Lu1 O6 Re1 Sr2 (P2₁/c, monoclinic) by r2SCAN => magnetic moment 0.00 μB/atom
Li1 Np1 Se4 U1 (Imma, orthorhombic) by r2SCAN+rVV10 => magnetic moment 0.86 μB/atom
Ba2 Cl8 Cs1 V1 (P2/m, monoclinic) by r2SCAN+U+rVV10 => magnetic moment 0.17 μB/atom
La2 Mn3 P4 Rh1 (P4̄m2, tetragonal) by r2SCAN => magnetic moment 0.38 μB/atom